Computed values

Crystal & Symmetry & System & Method & Remark & Result \\
\hline
YScN2 & - & thin film exposing the (110) face, thickness ≈ 10 Å, indexed as {100} in the underlying cubic cell & LDA & - & VBM depth below vacuum 3.5 eV \\
(1 0 0) CaMnSi surface & #129 & 7.8 Å thin film & PBE & - & net magnetic moment μ 0.7 Bohr magnetons per atom \\
SrPbHfZrO6 & #160 & - & PBE & - & mean atomic volume 15 Å^3/atom \\
(0 0 1) RuNiGe2 surface & #4 & 9.5 Å thin film & r²SCAN & - & surface energy 1.9 J/m2 \\
Mg3Se2S & #36 & - & GLLB-SC & - & directionally averaged hole effective mass (harmonic mean) 0.699 mₑ \\
(0 1 0) TiTaCoAl3 surface & #38 & 3.8 Å thin film & MACE-MPA-0 (machine-learned potential) & - & surface energy 1.7 J/m2 \\
SnGeS2Se2 & #6 & - & PBEsol & doubtful: the gap is so narrow that the bands may be inverted & directionally averaged hole effective mass (harmonic mean) 0.539 mₑ \\
yttrium nickel borocarbide & #139 & neutral vacant B site, 30-atom supercell & rev-vdW-DF2 & - & mean density of states in a window of roughly ±0.4 eV centred on E_F 0.322 states/eV per atom \\